DFT results

tetragonal CuGaTe2(110) covered by face-centered cubic Au(110) was studied in r2SCAN+rVV10, where its shortest distance across the interface equals 2.60 Å and its interfacial dipole energy equals 0.271 eV.